The (001) surface of rock-salt YN (space group Fm-3m) (9.8 Å film) was studied in GGA-PBEsol, where its ionization energy equals 3.3 eV.
The (11-20) face of δ-tungsten mononitride (space group P-6m2) (8.5 Å film) was studied in GGA-PBEsol, where its surface energy equals 2.0 J/m2.
Within rSCAN, Sb substituting for As (site 2 of 3) in GaAl5P3As3 (space group P1) (1 in 6) (remark: doubtful: it includes the strain energy of another functional's geometry) is found to have a substitution energy of 1.0 eV.
Within GGA-PBE, a thin (100)-oriented layer of Al3Ag (about 10 Å thick ({111} on the underlying cubic axes), with Sn for the outermost Al) (remark: doubtful) is found to have a density of states within about 0.2 eV of the Fermi level of 0.394 states/eV per atom.